Simulation summary

We ran r2SCAN on O3-NaScO$_{2}$ and found that its hole self-trapping energy is 0.36 eV and its depth of the self-trapped hole's level is 1.36 eV.
When SrHfO3 (Pnma) is calculated with r2SCAN, the hole self-trapping energy is 0.55 eV and the depth of the self-trapped hole's level is 1.62 eV.
We ran r2SCAN on Pb$_{3}$O$_{4}$ (P4$_{2}$/mbc) (remark: no self-trapped carrier was found) and found that its hole self-trapping energy is 0.00 eV.
We ran r2SCAN on Li2ZnGeS4 (Pmn21) and found that its hole self-trapping energy is 0.19 eV and its depth of the self-trapped hole's level is 0.88 eV.
When Li2Ba(O2)2 (C2/c) is calculated with r2SCAN, the hole self-trapping energy is 1.10 eV and the depth of the self-trapped hole's level is 2.72 eV.
When tetragonal BaCN$_{2}$ is calculated with r²SCAN+rVV10, the hole self-trapping energy is 0.23 eV and the depth of the self-trapped hole's level is 0.81 eV.
When Cs$_{2}$Mg$_{2}$(NH$_{2}$)Br$_{5}$ (Amm2) is calculated with r²SCAN+rVV10, the hole self-trapping energy is 0.97 eV and the depth of the self-trapped hole's level is 2.30 eV.
We ran r²SCAN+rVV10 on CsRbC2O4 (Pmc21) and found that its hole self-trapping energy is 1.23 eV and its depth of the self-trapped hole's level is 3.11 eV.
We ran r2SCAN on SrSnF6 (R-3) and found that its hole self-trapping energy is 1.92 eV and its depth of the self-trapped hole's level is 4.55 eV.
We ran r2SCAN on CsCuCl$_{2}$ (I4/mcm) and found that its hole self-trapping energy is 0.57 eV and its depth of the self-trapped hole's level is 1.50 eV.
We ran r2SCAN on MgSn(BO$_{3}$)$_{2}$ (R-3) and found that its hole self-trapping energy is 0.69 eV, its depth of the self-trapped hole's level is 1.94 eV and its depth of the level of a hole self-trapped on O is 1.94 eV.
When Sb4Si3O12 (I-43d) is calculated with r2SCAN, the hole self-trapping energy is 0.45 eV and the depth of the self-trapped hole's level is 1.39 eV.
We ran r2SCAN on (NH$_{4}$)$_{3}$MgZn$_{4}$Ga$_{2}$F$_{15}$ (C2) and found that its hole self-trapping energy is 1.90 eV and its depth of the self-trapped hole's level is 3.83 eV.
When weberite-type Y$_{3}$TaO$_{7}$ (C222$_{1}$) is calculated with r2SCAN, the hole self-trapping energy is 0.67 eV and the depth of the self-trapped hole's level is 1.95 eV.
We ran r2SCAN on K4CuCl5 (C2/m) and found that its hole self-trapping energy is 1.15 eV and its depth of the self-trapped hole's level is 1.97 eV.
We ran r2SCAN on pyrite-type GeN$_{2}$ (Pa-3) (remark: no self-trapped carrier was found) and found that its hole self-trapping energy is 0.00 eV.